sinoite (Si$_2$ON$_2$), boron interstitial defect | DD-RSH-CAM (remark: a lower state may be missing; this method missed its lab check) | maximum stable charge state: 3 e
4H-SiC [P6$_3$mc], silver on the silicon site, on the 2b site with 4 C neighbours at a mean 1.89 Å | HSE06 | maximum stable charge state: 1 e | lowest charge state that is stable: -3 e
wurtzite GaN [P6$_3$mc], carbon interstitial defect | r2SCAN with HSE06 band edges (remark: a lower state may be missing; a charge may not be stable) | maximum stable charge state: 4 e
β-Si$_3$N$_4$, hydrogen interstitial defect | HSE06 (remark: a lower state may be missing) | maximum stable charge state: 1 e | lowest charge state that is stable: -1 e